Calculated properties

Crystal & Space group & Method & Result \\
\hline
SnAg2Ca5 & I4/mcm & r2SCAN & plasma frequency 1.97 eV; rms Fermi velocity 3.22 ×10⁵ m/s; resistivity times mean free path 44.0 ×10⁻¹⁶ Ω m²; lowest plasma frequency 1.89 eV; highest plasma frequency 2.14 eV; resistivity times mean free path along best axis 41.5 ×10⁻¹⁶ Ω m² \\
quadruple perovskite Ru4Cu3PrO12 & - & r²SCAN+U & states at the Fermi level 0.28 per eV per atom \\
NbTa4Ge3 & I4/mcm & r2SCAN & formation energy -0.42 eV per atom \\
In5IrSr & P4/mmm & r2SCAN & volume 24.4 Å³ per atom \\